First-principles data

| crystal | symmetry | case | functional | remark | result |
|---|---|---|---|---|---|
| dissociation of adsorbed (CH₃)₃CNH₂ into (CH₃)₃CNH* and H* on Si-terminated t-MoSi₂(112) (tetragonal) | - | - | RPBE//rev-vdW-DF2 | not checked against measurements | reaction energy for separately adsorbed reactants and products -0.40 eV |
| Co at the Σ11 (113)[1-10] STGB in fcc Rh | - | Rh-site substitution, solute areal density 1.19 nm⁻² | r2SCAN + Landauer transport | this method missed its lab check on pure metals' clean boundaries; what a magnetic solute adds depends strongly on the functional; may not be converged | impurity-induced excess boundary resistance (resistance × area) 0.031 fΩ m²; areal resistance 0.225 fΩ m²; mean reflection coefficient for electrons 34.7 %; Landauer conductance per unit area 1.542 ×10¹⁵ S/m² |
| InGaZnO₄ | P2/m, monoclinic | V_O-N_O associate, cation-ordered structure, lowest-energy configuration for each charge state | r²SCAN | not checked against measurements | minimum eigenvalue of the elastic dipole tensor P(q = +1), electron chemical potential at the VBM (positive for a defect that expands the host) 1.9 eV; middle of the three eigenvalues of the elastic dipole P, charge state q = +1, Fermi level pinned at the VBM, P > 0 for expansion 2.1 eV; elastic dipole tensor, max. principal value (q = +1, E_F at VBM, > 0 for expansion) 8.1 eV |
| HfO₂ | Pca2₁, orthorhombic | Ta_Hf, μ_tot(q = +1) = 0 μB, μ_tot(q = 0) = 1 μB | HISS | this method missed its lab check | trap level E_t − E_v (1+/0) 5.17 eV; trap depth E_c − E_t (1+/0) 1.80 eV |
| methylated amorphous SiO2 (a model of SiOCH), with 2.8 Si-CH3 and 1.4 OH per nm² | - | reaction O-H* + MoCp2H2 → O-MoH(C5H5)2* + H2 (MoCp2H2 = bis(cyclopentadienyl)dihydridomolybdenum), 1.45 nm² cell | optB88-vdW//r2SCAN+rVV10 | not checked against measurements; one patch of a glass that a learned potential made; the slab may have a lower form | reaction energy before product desorption, relative to the separated reactants -0.93 eV; overall reaction energy, separated reactants to separated products -0.82 eV; by-product desorption energy 0.11 eV |
| CaF₂ | Fm-3m, cubic | As_F | HSE06 | a charge may not be stable | ZPL (h⁺ capture at q = +1) 5.23 eV; reorganization energy for hole capture by the q = +1 defect 2.78 eV; average phonon energy ⟨ħω⟩ for hole trapping at a defect of charge +1 37 meV; classical energy barrier for hole capture by multiphonon emission at charge +1 0.54 eV; peak emission energy E_em for hole capture at charge +1 (if radiative) 2.44 eV; luminescence band width at 300 K for capture of a hole by the defect with charge +1 0.96 eV |
| the reaction ScCp2Cl(g) + 2 [AlCl3]2(g) + 7 H2(g) → Al3Sc(s) + AlCl(g) + 2 CpH(g) + 12 HCl(g) | - | - | ωB97M-V with measured sublimation enthalpies and rev-vdW-DF2's formation energy of the solid | this method missed its lab check | Δ_rH(298 K) 18.08 eV |
| polar orthorhombic (Pca21) Hf₀.₅Zr₀.₅O₂ | - | (011) film, biaxial strain ε = 0%, one quasi-random cation arrangement in a Hf₁₆Zr₁₆O₆₄ cell | r2SCAN+rVV10 | - | density 8.269 g cm⁻³; effective frequency of the polar phonons 310 1/cm |